Calculated properties

Within r2SCAN meta-GGA, monoclinic ordered Mg0.2Cd0.4Hg0.4O [C2/m] (remark: doubtful: the cell and its end members may not have kept one structure) is found to have a formation energy referenced to the I4/m phases of MgCd4O5 and MgHg4O5 of 3.805 meV atom⁻¹.